{"compound": "CdPd2Cu", "space_group": "Fm-3m", "method": "DFT (PBEsol)", "bulk modulus B0 [GPa]": 157}
{"compound": "rhombohedral HgSbAs", "space_group": "R3m", "method": "PET-OMat-S (machine-learned potential)", "remark": "doubtful: it relaxed to a cell whose proportions differ from the given one's by over 8%", "bulk modulus B0 [GPa]": 15}